Compound, Space group, Theory, m_e* [m_e]
RbAgCu2Br4, I222, r²SCAN+rVV10, 0.47
LiScPo2, P-3m1, r²SCAN+rVV10, 0.68
Li3Er2BiS6, C2/m, r²SCAN, 0.62
SrZrF6, R-3m, r²SCAN, 9.60
Rb2(O2)(OH), Fmmm, r²SCAN, 6.30
KNd3Te8, P21/c, r²SCAN+rVV10, 0.48
ThAg2P2, P-3m1, r²SCAN, 0.76
Ba2LaInSe4, P2/m, r²SCAN+rVV10, 0.51
Zn3In2O6, P21/m, r²SCAN, 0.21
AgIn4GaSe8, P-42m, r²SCAN+rVV10, 0.15
CsCaTbBr6, P-31c, r²SCAN+rVV10, 6.90
C13H9N3O6S4, P-1, r²SCAN+rVV10, 22.00
Tl2Zr2SnSe6, C2/m, r²SCAN+rVV10, 2.00
C28H30O2S2, P-1, r²SCAN+rVV10, 1.80
NaScSeS, R3m, r²SCAN, 0.75
C2H8NBr, P21/m, r²SCAN+rVV10, 0.78
CaOsBr6, C2/m, r²SCAN+rVV10, 11.00
C26H32N4O8Zn, P-1, r²SCAN+rVV10, 4.30
Li2ZnSnSe4, Pc, r²SCAN, 0.36
Ca5Al2As6, Pbam, r²SCAN, 0.42
Ni2PtS6, C2/m, r²SCAN+rVV10, 0.62
CaCr2S4, Imma, r²SCAN, 0.55
FeTi2(PO4)3, R-3c, r²SCAN+U, 24.00
Ba3LaInSe6, R-3c, r²SCAN+rVV10, 0.38